Q: What does r2SCAN+rVV10 give for a Si dangling bond (backed by three Si, a model of the Pb1 centre) near the interface of SiO2 on Si(001) (0.6 Å into the Si from interface 2, total charge 0, reaction: Si-H + H2S → Si-SH + H2) (remark: one path at one site in one model; not checked against measurements)?
A: The ΔE_TS relative to a lone neutral passivated DB and H2S gas is 2.00 eV and the final-state energy relative to the isolated neutral passivated site and gas-phase H2S is 0.14 eV.